Calculated properties

optB88-vdW//rev-vdW-DF2 run on the reaction CH3* → CH2* + H* on Si-terminated tetragonal WSi2(112) (remark: not checked against measurements; the surface itself rearranges) finished: reaction energy (each species adsorbed separately) = 0.42 eV
optB88-vdW//r2SCAN+rVV10 run on amorphous Al2O3 with 7.2 OH per nm², reaction [C2H3O2]* + Mo(C6H6)2 → [C2H3O2]Mo(C6H6)* + C6H6 at a full inhibitor layer of acetic acid (bound by AcOH + OH* → C2H3O2* + H2O; 5.4 per nm²), 1.11 nm² cell (remark: not checked against measurements; a structure isn't fully relaxed; one patch of a glass that a learned potential made; the reference layer relaxed to a lower form; the slab has a lower form) finished: reaction energy (from the separated reactants to the separated products) = 1.04 eV
r2SCAN+rVV10 run on amorphous SiO₂ with 4.1 OH/nm², reaction O-H* + MoCl5 → O-MoCl4* + HCl at a full inhibitor layer of methanesulfonic acid (bound by MeSO3H + OH* → CH3SO3* + H2O; 3.4 per nm²), in-plane cell area 1.45 nm² (remark: not checked against measurements; one patch of a glass that a learned potential made; the slab has a lower form) finished: reaction energy (from the separated reactants to the adsorbed products) = 1.61 eV, reaction energy (from the separated reactants to the separated products) = 1.13 eV
r2SCAN+rVV10 run on amorphous HfO₂ with 6.7 OH/nm², reaction butanal → C4H7O* + H* (as an enolate), in-plane cell area 1.19 nm² (remark: not checked against measurements; one patch of a glass that a learned potential made) finished: reaction energy (from the separated reactants to the adsorbed products, with the surface annealed) = -0.99 eV
rev-vdW-DF2 run on surface decomposition of CH₃C(C)N* to CH₂C(C)N* + H* on the Al termination of Al₃Ta(110) (remark: not checked against measurements) finished: reaction energy (each species adsorbed separately) = 0.90 eV
RPBE//rev-vdW-DF2 run on the reaction CH3NCH* → CH2NCH* + H* on Ni/Si-terminated NiSi(010) (axes b < a < c) (remark: not checked against measurements) finished: reaction energy (each species adsorbed separately) = 0.33 eV
optB88-vdW//r2SCAN+rVV10 run on clean Pt(111) surface, reaction [C6H7N]* + Ru(tmm)(CO)3 → [C6H7N]Ru(tmm)(CO)2* + CO (Ru(tmm)(CO)3 = tricarbonyl(trimethylenemethane)ruthenium) at a full inhibitor layer of aniline (bound by aniline → aniline*; 1.8 per nm²), in-plane cell area 1.67 nm² (remark: not checked against measurements; the separated products may be too high) finished: reaction energy (from the separated reactants to the separated products) = 0.34 eV
rev-vdW-DF2 run on loss of one H atom from adsorbed CHCH(CH)O to the Ir(211) surface, leaving CHCH(C)O* and H* (remark: not checked against measurements) finished: reaction energy (each species adsorbed separately) = -0.04 eV